Simulation summary

Compound, Symmetry, Case, Method, Remark, Result
cubic gallium(III) phosphide, -, "Hᵢ-N_P associate, charge +1, C3v symmetry, local vibrational mode: the highest of 4, mainly a stretch of N-H", r2SCAN meta-GGA, -, change in harmonic wavenumber upon deuteration at the defect's H site -898.9 cm-1; H/D wavenumber ratio in the harmonic approximation on deuteration of the defect 1.370; change in harmonic vibrational frequency on ¹⁵N labelling of the ¹⁴N atom of the defect -7.1 cm-1
the reaction Co(CO)3(NO)(g) + 2 SiH2I2(g) → CoSi2(s) + 3 CO(g) + NO(g) + 4 HI(g), -, -, ωB97M-V with measured sublimation enthalpies and rev-vdW-DF2's formation energy of the solid, this method missed its lab check, enthalpy of reaction at 298 K 1.32 eV
gas-phase protolysis Ir(CH2CHCHCH2)Cp + HI → Ir(CH2CHCHCH2)I + CpH, -, -, transition-state theory with Eckart tunneling on ωB97M-V//ωB97X-D3(BJ), this method missed its lab check on rates, log10 of the ratio of reaction rate to collision rate at 100 °C in the high-pressure limit -18.6; log10 of the ratio of reaction rate to collision rate at 200 °C in the high-pressure limit -15.5; log10 of the ratio of reaction rate to collision rate at 300 °C in the high-pressure limit -13.5; log10 of the ratio of reaction rate to collision rate at 400 °C in the high-pressure limit -12.1
"SiOCN (amorphous, 11 at% H, model formula Si₄₀O₄₀N₁₈C₁₀H₁₄)", -, "reaction Si-O + H2S → Si-SH + H-O of one molecule with one Si-O bond, at one 1.68 Å bond picked for a low product, with the attacked Si bonded to 2 O, 1 N and 1 C, and the leaving O to 2 Si at an angle of 153° to the bond", r²SCAN on r²SCAN+rVV10 geometries, not checked against measurements; the glass is a bond-switching model, E(pre-reaction complex) − E(empty glass) − E(free molecule) -0.32 eV
gas-phase proton-transfer reaction TiCl₃I + HI → TiCl₂I₂ + HCl, -, -, ωB97M-V//ωB97X-D3(BJ), this method missed its lab check on transition metals' reaction enthalpies, "ΔH of reaction at 298 K 14.6 kJ mol⁻¹; ΔrG(100 °C, 1 bar) 15.2 kJ mol⁻¹; ΔrG(200 °C, 1 bar) 15.7 kJ mol⁻¹; ΔrG(300 °C, 1 bar) 16.2 kJ mol⁻¹; ΔrG(400 °C, 1 bar) 16.9 kJ mol⁻¹"
(111) surface of germanium with one H atop every top-layer Ge atom, -, "etch step (*Ge)GeBr3 + Br(g) → *Ge• + GeBr4(g) (Br• breaking the last Ge-Ge back bond; once the site has reacted with 2 HBr), 1.25 nm² surface cell", RPBE//r²SCAN+rVV10, not checked against measurements; its electronic state is in doubt, desorption energy of the volatile product -0.32 eV
gaseous As(OMe)3, -, name: trimethoxyarsine, G0W0@ωB97X-D3(BJ)//ωB97X-D3(BJ), not checked against measurements, "binding energy of occupied level 13, counted from the highest, with levels of like energy grouped 22.2 eV; binding energy of occupied level 14, counted from the highest, with levels of like energy grouped 23.0 eV; binding energy of occupied level 15, counted from the highest, with levels of like energy grouped 30.6 eV; binding energy of occupied level 16, counted from the highest, with levels of like energy grouped 31.7 eV"
solution-phase equilibrium [Hg(NH₂OH)(H₂O)₅]²⁺ ⇌ [Hg(NH₂OH)(OH)(H₂O)₂]⁺ + H⁺ + 2 H₂O (solvent: water), -, "ligand, in any protonation state: hydroxylamine", PBE0-D3(BJ)/SMD//B3LYP-D4 with no outer waters and a literature proton hydration energy, the same calculation in ωB97M-V/SMD missed its lab check; the method's mean absolute error on like measurements is 4.1 log units, pK_a at 25 °C -2.1
h-boron nitride, P6₃/mmc, "point defect Pᵢ, under the most favourable growth conditions for the dopant, Δμ_P = 0 eV relative to the elemental phase", r²SCAN+rVV10 with HSE06 band edges, a lower state may be missing; an unsure finite-size correction; not checked against measurements, charge-state -3 formation energy (EF at the VB maximum) 17.50 eV
5-ML MoS₂ with AbA/CaC/AcA/CaC/AbA interlayer registry, -, "stacking sequence read from the bottom up, capital letters denote anions", rev-vdW-DF2, not checked against measurements; this method probably binds layers somewhat too strongly, interlayer E_bind (per interface) 22.71 meV Å⁻²
gas-phase dissociation WCl5(NMe3) → WCl5 + NMe3, -, -, PBE0-D3(BJ)//ωB97X-D3(BJ), not checked against measurements, BDE(0 K) 1.04 eV
PbZrO3, Pbam, "interstitial Ru, in the growth that favours it most, with chemical potentials relative to the elements of 0 eV for Ru", r²SCAN with HSE06 band edges, a lower state may be missing; an unsure finite-size correction; not checked against measurements, charge-state +5 formation energy (EF at the VB maximum) -5.05 eV
outward diffusion of C at the Si-terminated C49-TiSi₂(021) surface, -, "axes a < c < b, 1.2 C atoms/nm², from its most stable site up to 2.37 Å deep to that on the surface", r²SCAN+rVV10 + harmonic transition-state theory on rescaled rev-vdW-DF2 geometries and vibrations, not checked against measurements; the real surface would probably be partly covered by its own adatoms, lg(k/s⁻¹) at 200 °C 5.5; lg(k/s⁻¹) at 300 °C 6.8; lg(k/s⁻¹) at 400 °C 7.8
amorphous SiO₂ surface with 1.4 free OH/nm², -, "etch step (*O)2SiF2 + H2O(g) → (*O)SiF2(OH) + *OH (H2O breaking the Si-O back bond; once the site has reacted with 1 HF), cleavage of the 1.61 Å bond of the Si initially coordinated by F at 1.58 and 1.58 Å and O at 1.59 and 1.61 Å, cell area 1.45 nm²", r²SCAN+rVV10, "one patch of a glass that a learned potential made; one site of one small amorphous model; the surface is metastable, as it has a lower form", "Δμ⊥ per cell (initial surface → adsorbed products, outward positive) -0.30 e Å"
zinc-blende ZnTe, -, "point defect Ni_Zn, overall spin moment 2 μB when the defect charge is 0, 1 μB when it is -1", r2SCAN meta-GGA, such values missed their lab check, emission FWHM at 0 K for electron capture in charge state 0 0.11 eV; free-to-bound emission linewidth at 0 K (hole capture in charge state -1) 0.11 eV
bixbyite yttrium(III) oxide, -, "V_O-Si_Y associate, charge state -1, C1 symmetry", RPBE at r²SCAN's lattice, -, ⟨d(Si–O)⟩ over 2 O neighbors of the defect Si 1.742 Å
amorphous HfO₂ surface with F at an areal density of 6.7 atoms/nm², -, "C atom (bonded to H, 2 C and Ru; one of 7 alike) of intact adsorbed Ru(EtCp)2, 0.84 nm⁻² coverage", r²SCAN+rVV10, "one small patch, and a learned potential made the glass; the surface is metastable, as it has a lower form", length of the C–H bond 1.08 Å; bond length d(C-C) 1.43 Å; length of the C–Ru bond 2.19 Å; height above the topmost non-hydrogen atom of the adsorbate-free surface 2.9 Å
wurtzite AlN with Si on 6.25% of the cation sites and compensating vacancies on 2.08% of the cation sites, -, "(0001) film at +1% biaxial strain, one quasi-random Al44Si3N48 cell, lowest unconstrained path found for polarization reversal in 48 formula units", DFT-LDA, not checked against measurements, polarization switching barrier 67.4 meV per formula unit
"indium dangling bond with two As neighbours and one O neighbour plus an added Cl atom, near an Al₂O₃/InAs(001) (In-terminated) interface", -, "0.5 Å inside InAs from interface 2, where its bottom cation-terminated (001) surface meets Al₂O₃", r2SCAN meta-GGA, "one site in one model; a nearby site is lower; a lower state of another sort isn't counted; the site was built around H, so may be tight; a lower structure may be missing; includes a wider rearrangement of the stack; not checked against measurements", energy released on binding a free Cl atom when EF lies at the top of the InAs valence band 1.96 eV; energy cost of removing the bound Cl as a free atom with EF at mid-gap of InAs 1.96 eV; energy released on binding a free Cl atom with the Fermi level at the bottom of the InAs conduction band 1.96 eV
"initially bare InP(110), after adsorbing 5.4 I per nm²", -, 1.47 nm² cell, r²SCAN+rVV10, "a rebuilt layer, which a real surface needn't reach; from a provisional projection", bond-averaged ICOHP before surface treatment for the retained back bonds to phosphorus of a raised surface indium atom binding 2 added I -5.06 eV; ICOHP on the modified surface averaged over the intact backbonds to P neighbors of a raised surface In bearing 2 added I -3.52 eV
gaseous Y(iPr-fmd)2, -, "name: bis(N,N'-diisopropylformamidinato)yttrium", binary-encounter-Bethe (BEB) theory on G0W0 levels//ωB97X-D3(BJ), not checked against measurements, Maxwellian-averaged ionization rate coefficient at an electron temperature of 2 eV 6.7e-15 m³/s; Maxwellian-averaged ionization rate coefficient at an electron temperature of 3 eV 2.5e-14 m³/s; Maxwellian-averaged ionization rate coefficient at an electron temperature of 5 eV 1e-13 m³/s; Maxwellian-averaged ionization rate coefficient at an electron temperature of 10 eV 4.3e-13 m³/s
amorphous Ga-Zn mixed oxide with a molar Ga-to-Zn ratio of 1:2, -, "O atom (bonded to 1 Ga and 2 Zn; 2.87 Å from the defect) at an O vacancy holding two H (charge 0; as two H on metals; the missing O was bonded to 2 Ga and 1 Zn; nearest metals Zn at 1.7 Å, Ga at 2.3 Å, Ga at 2.3 Å, Zn at 3.4 Å and Ga at 3.4 Å)", LAK on r²SCAN geometries, such values missed their lab check; a learned potential made the glass, ¹⁷O quadrupole coupling C_Q (eQV_zz/h) 5.06 MHz
wurtzite-phase Zn₀.₆₇Mg₀.₃₃O (0001) layer between two grounded Ti (0001) contacts, -, "8 cation planes thick, ordered alloy with zigzag chains of the rarer cation, hcp Ti strained to fit the film, single domain, at the interface that the polarization points toward", r²SCAN+rVV10, not checked against measurements; an electrode reconstructed; an interface reacted, "distance between the film's outermost cation plane and the first electrode plane 2.50 Å; buckling Δz of the first electrode plane 1.44 Å; Bader charge summed over the near half of the electrode, per interface area 18.24 e/nm²; mean O Bader charge (outermost O sites of the film) -1.46 e; signed distance from the film's outermost cation plane to its outermost oxygen atom (outward positive) 2.88 Å"
"interstitial fluorine in an amorphous ZrO₂ stack between TiN(001) electrodes, enriched by 5.2 O per nm²", -, "2.4 Å from the terminating plane of the electrode at interface 1, density per area 8.6×10¹³ cm⁻²", LAK, one site in one model; only metastable here, electrons donated by the defect to the electrode (Bader) -0.43; Bader charge of the F atom -0.75 e